First-principles data

| formula | case | functional | remark | result |
|---|---|---|---|---|
| α-cristobalite SiO2(101) with 4.9 single Si-OH groups per nm² | reaction O-H* + Ir(MeCp)(chd) → O-Ir(chd)* + MeCpH (first ligand exchange; chd = 1,3-cyclohexadiene), 1.63 nm² supercell | ωB97M-V//r2SCAN+rVV10 | not checked against measurements | adsorption energy prior to reaction, negative for binding -0.97 eV; reaction energy from separated reactants to separated products 1.69 eV; reaction energy at the most stable site found, from separated reactants to separated products 1.31 eV; reaction energy from separated reactants to adsorbed products, before desorption 0.16 eV; desorption energy E_des (gaseous product) 1.53 eV |
| otherwise H-terminated Si(001)-(2×1) | reaction SiHCl3(g) → SiHCl2* + Cl* (dissociative adsorption) at the two atoms of one dimer (bare Si and bare Si), 2.36 nm² supercell | RPBE//r2SCAN+rVV10 | not checked against measurements | adsorption energy prior to reaction, negative for binding 0.15 eV; reaction energy with the separated reactants as the zero of energy, to the product -1.52 eV |